First-principles data

When TiAu5As in P4/mmm is calculated with optPBE-vdW, the density of states within about 0.2 eV of the Fermi energy is 0.660 states/eV per atom, the spin polarization ratio near the Fermi energy is 2.15 % and the maximum spin magnetic moment on a single atom is 0.520 Bohr magnetons.
When BaLaAgSe3 in P2_1/m, monoclinic is calculated with vdW-DF2 (remark: doubtful: it includes the strain energy of another functional's geometry), the formation enthalpy is -1.6 eV per atom.
We ran optB88-vdW on In4C2SSe in I-4, tetragonal and found that its effective mass of electrons is 0.03 m_e.
When XeBr4 in I4/m, tetragonal (at 4 GPa) is calculated with r2SCAN+D3(BJ), the atomic volume is 30 Å³/atom.